Calculated properties

r2SCAN+rVV10 run on CGeSi (P-3m1, No. 164), -3.6% biaxial strain in (0001), no Poisson relaxation finished: density of states within about 0.2 eV of the Fermi energy = 0.156 states/eV per atom, total energy per atom referenced to zero strain = 46.05 meV atom⁻¹, mean in-plane stress σ∥ (positive = tensile) = -14.78 GPa
OFR2 run on MoRu4Co3 (Cmm2), at 4.5 GPa finished: density of states within about 0.2 eV of the Fermi energy = 1.007 states/eV per atom, spin polarization ratio near the Fermi energy = -2.18 %, highest spin moment of any atom = 0.888 μ_B
PBEsol run on CuInSn (F-43m, No. 216), +2% [100] uniaxial strain, lateral dimensions fixed finished: density of states within about 0.2 eV of the Fermi energy = 0.370 states/eV per atom, avg. Fermi velocity vF = 11.64 10⁵ m/s, total energy per atom referenced to zero strain = 2.259 meV atom⁻¹, uniaxial stress (tension positive) = 1.881 GPa
PBEsol run on CrGa (P21), on the lattice of CrSn finished: density of states within about 0.2 eV of the Fermi energy = 0.626 states/eV per atom, highest spin moment of any atom = 3.153 μ_B
LDA run on CdSSn (P3m1, No. 156), biaxially strained by +2.4% in the (0001) plane finished: density of states within about 0.2 eV of the Fermi energy = 0.318 states/eV per atom, avg. Fermi velocity vF = 6.583 10⁵ m/s
SCAN run on AlGeTa (I4mm, No. 107), using the WAlGe cell parameters finished: density of states within about 0.2 eV of the Fermi energy = 0.722 states/eV per atom, avg. Fermi velocity vF = 3.945 10⁵ m/s
v2-sregTM run on Al5Ni2Ru3 (P2/m, No. 10) finished: density of states within about 0.2 eV of the Fermi energy = 0.209 states/eV per atom
PBEsol run on HgTa8 (I4/mmm, No. 139), +2.4% [110] uniaxial strain, lateral dimensions fixed finished: density of states within about 0.2 eV of the Fermi energy = 0.854 states/eV per atom, total energy per atom referenced to zero strain = 9.220 meV atom⁻¹, uniaxial stress (tension positive) = 6.826 GPa
r2SCAN+SOC run on C4Mo2SiZr (P3m1, No. 156) finished: density of states within about 0.2 eV of the Fermi energy = 0.324 states/eV per atom
rSCAN run on GaIr2Ti (Fm-3m, No. 225) finished: density of states within about 0.2 eV of the Fermi energy = 1.210 states/eV per atom, avg. Fermi velocity vF = 1.905 10⁵ m/s
PBEsol run on CrWO3 (R-3c) finished: density of states within about 0.2 eV of the Fermi energy = 0.584 states/eV per atom, spin polarization ratio near the Fermi energy = 35.96 %, highest spin moment of any atom = 3.376 μ_B
PBEsol run on CoHf2NiSi4 (Pm, No. 6) finished: density of states within about 0.2 eV of the Fermi energy = 0.341 states/eV per atom
vdW-DF3-opt1 run on La2Fe2CoPtB4 (C222), -1.5% uniaxial strain along [001] finished: density of states within about 0.2 eV of the Fermi energy = 0.507 states/eV per atom
PBEsol run on Sc4Cu3Pd (Cmmm) finished: density of states within about 0.2 eV of the Fermi energy = 0.707 states/eV per atom
PBEsol run on La3Pb7 (Cmmm, No. 65) finished: density of states within about 0.2 eV of the Fermi energy = 0.487 states/eV per atom, Hill-averaged shear modulus GH = 27.53 GPa, E_VRH = 70.55 GPa, ν (Hill average) = 0.281, polycrystalline longitudinal elastic wave velocity vl = 2.950 km/s, transverse sound velocity vt of the polycrystalline aggregate = 1.627 km/s
HSE06 run on CoPd2Zn (P4mm, No. 99), biaxially strained by +1.5% in the (001) plane finished: density of states within about 0.2 eV of the Fermi energy = 0.414 states/eV per atom, spin polarization ratio near the Fermi energy = -42.62 %, highest spin moment of any atom = 2.256 μ_B
r2SCAN run on TiRu2MoN4 (P-3m1), at 12 GPa finished: density of states within about 0.2 eV of the Fermi energy = 0.755 states/eV per atom
r2SCAN run on Cl5Hf2O (I4/mmm, No. 139), biaxially strained by +1% in the (001) plane finished: density of states within about 0.2 eV of the Fermi energy = 0.328 states/eV per atom, total energy per atom referenced to zero strain = 2.388 meV atom⁻¹, mean in-plane stress σ∥ (positive = tensile) = 1.483 GPa
BLYP run on ordered Hf0.5Zr0.5B2 (P6/mmm, No. 191) finished: density of states within about 0.2 eV of the Fermi energy = 0.105 states/eV per atom
r2SCAN run on EuNiSn3 (I4mm), +1.6% biaxial strain in the (001) plane finished: density of states within about 0.2 eV of the Fermi energy = 0.485 states/eV per atom, spin polarization ratio near the Fermi energy = 28.16 %, highest spin moment of any atom = 6.528 μ_B, total energy per atom referenced to zero strain = 4.173 meV atom⁻¹, mean in-plane stress σ∥ (positive = tensile) = 1.776 GPa
WC run on CInNbTa (P-3m1, No. 164) finished: density of states within about 0.2 eV of the Fermi energy = 0.422 states/eV per atom
WC run on Zr4TaN4 (I4/m) finished: density of states within about 0.2 eV of the Fermi energy = 0.320 states/eV per atom
SOGGA run on Co4PdPt3 (Cm, No. 8), [100]–[010] shear strain: +0.75% finished: density of states within about 0.2 eV of the Fermi energy = 0.940 states/eV per atom, spin polarization ratio near the Fermi energy = -69.70 %, highest spin moment of any atom = 1.918 μ_B
PBEsol run on CrLi2NaO4 (I-42m, No. 121), at 7.5 gigapascals finished: density of states within about 0.2 eV of the Fermi energy = 0.486 states/eV per atom, spin polarization ratio near the Fermi energy = 100 %, highest spin moment of any atom = 0.904 μ_B
HSE06 run on LaLi5 (F-43m) (remark: doubtful: the average over energy may be far from the value at the Fermi level itself, and can even change the other way) finished: density of states within about 0.2 eV of the Fermi energy = 0.449 states/eV per atom
LDA run on CrRuTe (Cmcm), at 4 GPa finished: density of states within about 0.2 eV of the Fermi energy = 1.041 states/eV per atom
SOGGA run on BaIrPb (P4/nmm, No. 129) finished: density of states within about 0.2 eV of the Fermi energy = 0.729 states/eV per atom
optPBE-vdW run on ordered CuTe0.5S0.5 (Cmc21, No. 36) finished: density of states within about 0.2 eV of the Fermi energy = 0.242 states/eV per atom
HSE06 run on BiIn3Te2 (I4/mmm, No. 139) finished: density of states within about 0.2 eV of the Fermi energy = 0.331 states/eV per atom
HSE06 run on OsRuZr8 (P-1, No. 2), [001] axis strained uniaxially by -0.8% finished: density of states within about 0.2 eV of the Fermi energy = 0.835 states/eV per atom, total energy per atom referenced to zero strain = 0.729 meV atom⁻¹, uniaxial stress (tension positive) = -1.599 GPa
rSCAN run on BiLu2Sb (R-3m, No. 166) finished: density of states within about 0.2 eV of the Fermi energy = 0.124 states/eV per atom
optB88-vdW run on Co2Cu3Ni2 (Imm2, No. 44) finished: density of states within about 0.2 eV of the Fermi energy = 1.075 states/eV per atom, spin polarization ratio near the Fermi energy = -67.73 %, highest spin moment of any atom = 1.541 μ_B